Calculated properties

Calculations on MgO6Zn5 in P-3m1 with vdW-DF-cx yield a theoretical band gap of 1.39 eV.

Calculations on Cu4LiTi in F-43m (on the lattice of LiZrCu4) with HSE06 hybrid DFT yield a theoretical band gap of 0.00 eV.

With PET-OMAD-S+D3(BJ) (machine-learned potential), we obtain for AlPS3 in C2/m a formation energy of -0.63 eV per atom.

With SevenNet-l3i5 (machine-learned potential), we obtain for CuHfInPd in F-43m (+3% biaxial strain in the (110) plane) a lowest optical phonon at the zone centre (negative if imaginary) of 59.22 cm⁻¹.

With RS-DDH, we obtain for wulfenite (MoO4Pb) a theoretical band gap of 4.14 eV.

Calculations on InMo3 in Cmmm (on the lattice of Nb3In) with HSE06 hybrid DFT yield a density of states within about 0.2 eV of the Fermi level of 0.538 states/eV per atom and a mean Fermi velocity of 5.444 10⁵ m/s.

With GGA-PBEsol, we obtain for Cr4HfNb in F-43m a density of states within about 0.2 eV of the Fermi level of 0.632 states/eV per atom.

Calculations on CoSiSn in F-43m with r²SCAN+rVV10 yield a volume of 15.8 Å³ per atom.

Calculations on hcp Ar with PET-OMat-S+D3(BJ) (machine-learned potential) yield a volume of 39.1 Å³ per atom.

With GGA-PBEsol, we obtain for KGaS2 in I4/mcm a bulk modulus of 30 GPa.

With HSE06 hybrid DFT, we obtain for HfNaS2 in R-3m a formation energy of -1.59 eV per atom.

With r2SCAN meta-GGA, we obtain for In3IrMg3Ni2 in P-62m a lattice constant a of 7.525 Å, a lattice constant c of 3.129 Å, a density of 7.869 g/cm³ and a mean distance to the nearest neighbour of 2.715 Å.

Calculations on CdCN2 in R-3m (+4.5% shear strain between [0001] and [11-20]) with DD-r²SCANH yield a theoretical band gap of 4.33 eV.

With r2SCAN meta-GGA, we obtain for IMnO2Sb in P21/m (remark: not the ground state) an elastic Debye temperature of 204.8 K.

With GGA-PBEsol, we obtain for ordered Cs0.5Rb0.5S in Imm2 a transverse speed of sound in a polycrystal of 1.238 km/s and an elastic Debye temperature of 122.7 K.

With PBEsol+DMFT, we obtain for NiRh5 in P4/mmm a largest lasting moment of a d shell in the paramagnet of 0.223 μB, a largest instantaneous moment of a d shell of 1.323 μB and a mass enhancement of the quasiparticles of 1.347.

With GGA-PBEsol, we obtain for Ca2GaLaN in P4/mmm an elastic constant C33 of 125.3 GPa, an elastic constant C44 of 43.93 GPa, a Drude plasma energy (mean over directions) of 2.951 eV, a Drude plasma energy (in the basal plane) of 3.141 eV, a Drude plasma energy (along c) of 2.528 eV and a resistivity times mean free path, ρλ (mean over directions) of 18.28 10⁻¹⁶ Ω m².

Calculations on cubic CdO2 (-1.2% biaxial strain in the (110) plane) with HSE06 hybrid DFT yield a theoretical smallest direct gap of 3.116 eV, an energy relative to the unstrained cell of 1.958 meV/atom and a mean in-plane stress, positive in tension of -2.073 GPa.

Calculations on PtRb2Se2 in Immm (+2.4% biaxial strain in the (100) plane) with r2SCAN meta-GGA yield a static dielectric constant of 9.2.

With rev-vdW-DF2, we obtain for Cd6S5Se in P31m a theoretical band gap of 0.86 eV.

With r2SCAN meta-GGA, we obtain for CuFe2Pd3 in P4/mmm (on the lattice of Fe2Pd3Au) a net magnetic moment of 1.21 μB per atom.

With GGA-PBEsol, we obtain for Ba3MoO6 in C2/m (-1% biaxial strain in the (010) plane) an energy relative to the unstrained cell of 1.745 meV/atom and a mean in-plane stress, positive in tension of -1.725 GPa.

Calculations on monoclinic BaCO3 (at 4 GPa) with GGA-PBEsol (remark: doubtful: it relaxed to a cell whose proportions differ from the given one's by over 8%) yield a static dielectric constant of 7.7. In experiments on BaCO3 (witherite, Pnma) at ambient pressure, the static permittivity is 8.53 (at 1 MHz).

With GGA-PBEsol, we obtain for AsFrNa2Se4 in I-42m (remark: doubtful) a hole mass (harmonic mean over directions) of 1.805 m_e.